Computed values

[hybrid DFT (HSE06)] rhombohedral Zn2TeSe (R3m): calculated minimum vertical gap between the valence and conduction bands = 1.51 eV, calculated band-gap energy (incl. SOC) = 1.22 eV [expt.: ZnSe0.5Te0.5 (alloy, F-43m): band gap 2.12 eV, band gap 2.3 eV]
[r2SCAN+U] Pr2NiTiO6 (P21/c) (remark: 4f levels left out): calculated minimum vertical gap between the valence and conduction bands = 3.47 eV
[hybrid DFT (HSE06)] monoclinic Y2MnFeO6 (P2_1/c): calculated minimum vertical gap between the valence and conduction bands = 2.23 eV
[hybrid DFT (HSE06)] CeBi2O4Se (P4/mmm): calculated minimum vertical gap between the valence and conduction bands = 1.50 eV